DFT results

[BEEF-vdW on rev-vdW-DF2 geometries] hydroxylated α-Al2O3(0001) surface with 15.3 bridging OH groups per nm², ordered monolayer of the silanetriol C11H24O3Si (O-H* + R-Si(OH)3 → O-Si(OH)2R* + H2O, R = undec-10-enyl), 3.41 molecules per square nanometre, with 2 in the computational cell (remark: not checked against measurements; the silanes aren't cross-linked): reaction energy per molecule (from the uncoated surface and the gas, negative if favourable) = -0.60 eV